Calculated properties

Sc3Ru2Ni in P4/mmm; HSE06 hybrid DFT; volume: 16.1 Å³ per atom
ZrNbSn2Sb2 in P4mm; DFT (PBEsol); volume: 22.3 Å³ per atom
Sr2OsRuFe2Si4 in C222; HSE06 hybrid DFT (remark: not the ground state); volume: 17.5 Å³ per atom
AuAlS2 in C2/c; PET-OMat-S (machine-learned potential); volume: 19.4 Å³ per atom
SiSn in P-6m2; MACE-MPA-0 (machine-learned potential); volume: 27.6 Å³ per atom
CuPS3 in P4_2/mnm, uniaxial [001] strain of +2.4%; r2SCAN meta-GGA; volume: 21.0 Å³ per atom
Au3Ag2 in C2/m; MACE-MPA-0 (machine-learned potential); volume: 18.0 Å³ per atom
SnPt2S6 in C2/m; HSE06+D3(BJ); volume: 19.4 Å³ per atom